Computed values

With a mean-field microkinetic model on r²SCAN+rVV10//rev-vdW-DF2 (worse than guessing on published processes), we obtain for Rh deposition on an Rh(111) substrate by thermal ALD with sequential exposures to Rh(CH2CHCH2)3 and then (CH3)2NNH2 (doses: 10 Pa for 2 s then 100 Pa for 10 s, with 5 s purges) (remark: this model missed its lab check; the model has no sink for the precursor's carbon, so any that stays limits growth; the slab's lower magnetic state isn't used; self-limited growth, with solid C favoured) a net Rh loading per cycle at T = 300 °C of 0.39 atoms/nm² and a net Rh loading per cycle at T = 400 °C of 0.78 atoms/nm².

Calculations on thermal ALD of RhSi on Si-terminated MnP-type RhSi(011) (axes b < a < c) from Rh(acac)(CO)2, then SiH3Cl (doses: 10 Pa for 2 s then 100 Pa for 10 s, with 5 s purges, acac: acetylacetonate) with a mean-field microkinetic model on optB88-vdW//rev-vdW-DF2 (worse than guessing on published processes) (remark: this model missed its lab check; growth from the precursor alone may be false; the precursor already loosens a ligand as it lands; the model has no sink for the precursor's carbon, so any that stays limits growth; some by-products' volatility is assumed; saturation is unsure, as dense layers rebuild the surface; no growth of RhSi, with solid SiO2 favoured; that may be false, as this functional puts deposition too far uphill; not yet steady) yield a net Rh loading per cycle at T = 400 °C of 0.00 atoms/nm² and a net Si loading per cycle at T = 400 °C of 0.00 atoms/nm².